Calculated properties

Compound & System & Theory & Remark & Thermochemical threshold energy at 0 K [eV] \\
\hline
process ZrF$_{3}$(g) + e⁻ → ZrF$_{2}$(g) + F⁺(g) + 2e⁻ & - & r2SCAN-D4//ωB97X-D3(BJ) & not checked against measurements; a ground state's spin is unsure & 24.43 \\
gas-phase dissociative ionization e⁻ + GeHMeCl → GeHCl⁺ + CH3 + 2 e⁻ & - & PBE0-D3(BJ)//ωB97X-D3(BJ) & not checked against measurements & 11.11 \\
electron-impact ion-pair formation from gas-phase SiCl$_{2}$(NH$_{2}$)$_{2}$ yielding SiCl$_{2}$(NH$_{2}$)⁺ and NH$_{2}$⁻ & - & PBE0-D3(BJ)//ωB97X-D3(BJ) & not checked against measurements & 11.10 \\
the gas-phase dissociative electron attachment e⁻ + GeMe3(acac) → GeMe2(acac)⁻ (rearranged) + CH3 & acac: acetylacetonato & PBE0-D3(BJ)//ωB97X-D3(BJ) & not checked against measurements & 1.13 \\
the gas-phase dissociative ionization e⁻ + InH2(NH2) → InH(NH2)⁺ + H + 2 e⁻ & - & CCSD(T)//ωB97X-D3(BJ) & not checked against measurements; a structure keeps a stray imaginary mode & 9.72 \\
the gas-phase dissociative electron attachment e⁻ + SiCpH3 → SiCpH2 + H⁻ & - & ωB97M-V//ωB97X-D3(BJ) & not checked against measurements & 3.16 \\
the gas-phase ion-pair formation e⁻ + TiFCl → TiCl⁺ + F⁻ + e⁻ & - & ωB97M-V//ωB97X-D3(BJ) & not checked against measurements & 9.96 \\
gas-phase dissociative electron attachment e⁻ + AlMe2(AsH3) → AlMe(AsH3) + CH3⁻ & - & PBE0-D3(BJ)//ωB97X-D3(BJ) & not checked against measurements & 2.28 \\
gas-phase dissociative ionization e⁻ + Sn(NEtMe)4 → Sn(NEtMe)3⁺ + NEtMe + 2 e⁻ & - & PBE0-D3(BJ)//ωB97X-D3(BJ) & not checked against measurements & 8.29 \\
gas-phase ion-pair formation e⁻ + SiCl2(NCMe) → SiCl2⁻ + MeCN⁺ + e⁻ & NCMe: acetonitrile & ωB97M-V//ωB97X-D3(BJ) & not checked against measurements & 11.19 \\
neutral loss of CO on electron ionization of gaseous FeCl$_{2}$(CO)$_{2}$ (products: FeCl$_{2}$(CO)⁺ + CO + 2 e⁻) & - & PBE0-D3(BJ)//ωB97X-D3(BJ) & not checked against measurements & 10.01 \\
the gas-phase dissociative ionization e⁻ + TaF5(AsH3) → TaF5 + AsH3⁺ + 2 e⁻ & - & r2SCAN-D4//ωB97X-D3(BJ) & not checked against measurements & 10.13 \\